{"formula": "Hf3Pd4Ge2Si2", "sg": "C2/m", "case": "neutral Pd vacancy, 33-atom cell", "xc": "PBEsol", "density of states within about 0.4 eV of the Fermi level [states/eV per atom]": 0.346}
{"formula": "ZrPdAg", "sg": "P63/mmc", "case": "(11-20) surface, 9.4 Å film", "xc": "r2SCAN+D3(BJ)+SOC", "remark": "doubtful: it includes the strain energy of another functional's geometry", "surface energy [J/m²]": 1.84}
{"formula": "ZrPt6Ag", "sg": "P4/mmm", "case": "Zn-for-Pt substitution (next to 4 Ag and 8 Pt), 16.7% Zn", "xc": "LDA", "density of states within about 0.4 eV of the Fermi level [states/eV per atom]": 0.403}
{"formula": "ordered Cd0.25Hg0.25Zn0.5Te", "sg": "Amm2", "case": "In-for-Hg substitution, 1 in 4", "xc": "r2SCAN", "lattice constant a [Å]": 4.479, "lattice constant b [Å]": 8.937, "lattice constant c [Å]": 12.86, "mean distance from the doped site to its 4 nearest neighbours [Å]": 2.916, "change in volume per atom [%]": 1.131}
{"formula": "Sc6GeS5", "sg": "C2/m", "xc": "PET-OMat-S (machine-learned potential)", "shear modulus (Hill average) [GPa]": 52.02, "Young's modulus (Hill average) [GPa]": 131.8, "Poisson's ratio (Hill average)": 0.267, "longitudinal speed of sound in a polycrystal [km/s]": 6.577, "transverse speed of sound in a polycrystal [km/s]": 3.709, "elastic Debye temperature [K]": 465.3}
{"formula": "Sr2In2O5", "case": "slab model of the (100) surface, about 14 Å thick (on the ordered crystal's own axes), with Pb for the outermost Sr", "xc": "PBEsol", "ionization potential [eV]": 4.89}
{"formula": "Au12AgIn3", "sg": "Amm2", "case": "neutral antisite In on the Au sublattice (site 2 of 6), 32-atom cell, from the pure elements", "xc": "PBEsol", "formation energy [eV]": -0.10}
{"formula": "CsFeGaF6", "sg": "P312", "xc": "PET-OMat-S (machine-learned potential)", "remark": "without LO-TO splitting", "highest zone-center phonon frequency [cm⁻¹]": 476}
{"formula": "Cu3In2", "sg": "P-3m1", "case": "neutral Cu vacancy (11-fold site), 45-atom cell", "xc": "HSE06", "density of states within about 0.4 eV of the Fermi level [states/eV per atom]": 0.177}
{"formula": "Nb12MoAl3", "sg": "Pmmm", "case": "neutral Nb vacancy (site 5 of 5), 32-atom cell", "xc": "HSE06", "density of states within about 0.4 eV of the Fermi level [states/eV per atom]": 0.746}
{"formula": "SrCrF5", "sg": "C2/c", "case": "Cl-for-F substitution (site 3 of 3), 1 in 20", "xc": "r2SCAN", "substitution energy [eV]": 2.29}
{"formula": "Y2Au2Pb", "sg": "P42/mnm", "case": "(100) surface, 11.9 Å film", "xc": "PBEsol", "work function [eV]": 3.55}
{"formula": "Mg4SnSe2STe2", "sg": "Pm", "xc": "HSE03", "median energy of the optical transitions [eV]": 4.393}
{"formula": "ScHfZr6", "sg": "P-6m2", "case": "Ta-for-Zr substitution (site 1 of 2), 1 in 18", "xc": "HSE06", "substitution energy [eV]": 0.57}
{"formula": "Y3Co2Zn", "sg": "P4/mmm", "case": "(110) surface, 9.4 Å film", "xc": "r2SCAN", "remark": "doubtful: it includes the strain energy of another functional's geometry", "surface energy [J/m²]": 1.37}
{"formula": "K2LiRhH6", "sg": "Fm-3m", "xc": "PBEsol", "formation energy [eV per atom]": -0.37}